Q: What does r²SCAN+D3(BJ) give for kesterite ZnCu2GeTe4?
A: The average volume per atom is 26.7 Å3/atom.

Q: What does r²SCAN give for Ag2GaInS4 [I-4]?
A: The K0 is 64 GPa.

Q: What does PBEsol give for RhNaSe2 [#164]?
A: The Debye temperature from elastic wave velocities is 277.7 K.

Q: What does PBEsol give for ZrNb2C [Cmmm] (remark: without LO-TO splitting)?
A: The top zone-centre optical mode is 703 cm^-1.